First-principles data

* alpha-cristobalite SiO$_2$ (101) surface carrying 4.9 × 10¹⁴ single silanols/cm², loss peak (mostly the symmetric C-H stretch of CH3 bonded to Si) in the infrared difference spectrum (after less before, reacting groups only, field normal to the surface, 20 cm-1 line width) of the step O-SiMe3* + WF6 → O-WF5* + SiMe3F (earlier: SiMe3(NMe2) binds at O-H and loses NMe2 as HNMe2), 1.6 nm² surface cell: r²SCAN+rVV10 (remark: not checked against measurements; the product may have lower forms) infrared intensity lost (per cell, as that of one line of the same height) 2.1 km/mol